Computed values

crystal, symmetry, system, method, remark, result
tantalum nitride, P6̄2m, substitutional tin impurity at the nitrogen site, r2SCAN, -, net Bader charge of tin -0.67 e; magnetic moment on the Sn atom 0 μB; relaxation volume 21.2 Å^3; d_min(Sn-Ta) 2.42 Å; d_min(Sn-N) 2.84 Å
tungsten carbide, P6̄m2, "tin diffusing by the vacancy mechanism, replacing carbon, with a carbon-site vacancy as its partner", r2SCAN, -, Bader charge on Sn at the saddle point 0.22 e; transition-state tin magnetic moment 0 μB; relaxation volume at the saddle point 19.2 Å^3; minimum Sn-C distance at the transition state 2.10 Å; minimum Sn-W distance at the transition state 2.36 Å
bare SnO₂ rutile (110) surface, -, "surface Sn atom (bonded to 5 O, and to Cl of the adsorbate; 1.3 Å below the adsorbate-free surface's top heavy atom) beside reacted SiMe3Cl (split into C3H9Si (on O) and Cl (on Sn)), θ = 0.78 nm⁻²", r²SCAN on r²SCAN+rVV10 geometries, "other products may be lower; less sure, as electrons probably drifted into a level that the hole pulls down", "Bader charge on core-ionised Sn, counting the hole's positive charge 2.74 e"